Simulation summary

Q: What does hybrid DFT (HSE06) give for oxygen vacancy (V_O) in the vicinity of the Al2O3/GaN(0001) interface (2.9 Å from the N-face GaN (000-1) interface (interface 2) into the amorphous Al2O3, bonded to 3 Al) (remark: one site in one model; includes a wider rearrangement of the stack; a lower structure may be missing; this method missed its lab check)?
A: The transition level above valence band of GaN (+2/0) is 1.66 eV, the transition level below conduction band of GaN (+2/0) is 1.55 eV, the transition level above valence band of amorphous Al2O3 (+2/0) is 2.80 eV and the transition level below conduction band of amorphous Al2O3 (+2/0) is 2.64 eV.

Q: What does hybrid DFT (HSE06) give for H interstitial near SiO2 on both polar faces of GaN (in a-SiO2, 0.1 Å from the SiO2/GaN(000-1) interface (N face, interface 2), bound to 1 N for q = +1 and 1 Si for q = -1) (remark: one site in one model; one charge is only metastable; the H stays a proton, with its electrons on the stack's own atoms; this method missed its lab check)?
A: The transition level above valence band of GaN (+1/0) is 4.04 eV, the transition level below conduction band of GaN (+1/0) is -0.83 eV, the transition level above valence band of amorphous SiO2 (+1/0) is 5.09 eV and the transition level below conduction band of amorphous SiO2 (+1/0) is 2.38 eV.

Task: estimate the HISS result for a Ga dangling bond (backed by three N) with Si in place of the Ga near the interface of Si3N4 on the polar faces of GaN (Ga-face GaN(0001)/Si3N4, interface no. 1, 0.6 Å on the GaN side) (remark: one site in one model; the defect moves or rebonds away from this site; a nearby site is lower; its depth differs with its charge; the same calculation in HSE06 missed its lab check).
Answer: transition level above valence band of GaN (+2/+1) 2.42 eV

Task: estimate the HISS result for an N vacancy near the interface of pseudomorphic Al0.25Ga0.75N on GaN(0001) (depth 1.6 Å in GaN, interface 1 = Ga-polar (0001) GaN meeting Al0.25Ga0.75N, 4 Ga nearest neighbours) (remark: one site in one model; the same calculation in HSE06 missed its lab check).
Answer: transition level above valence band of GaN (+3/+1) 0.89 eV, transition level above valence band of GaN (+1/0) 3.60 eV and transition level above valence band of GaN (0/-1) 3.66 eV